amorphous oxide of Ga and Zn in the atomic ratio 5:1, O atom (bonded to 3 Ga; 2.87 Å from the defect) at an O vacancy holding one H (charge +1; as H on metal; the missing O was bonded to 3 Ga; nearest metals Ga at 1.9 Å, Ga at 2.0 Å, Ga at 2.1 Å, Ga at 3.0 Å and Ga at 3.5 Å); LAK on r2SCAN geometries (remark: such values missed their lab check; a learned potential made the glass); NQCC C_Q for ¹⁷O: 3.81 MHz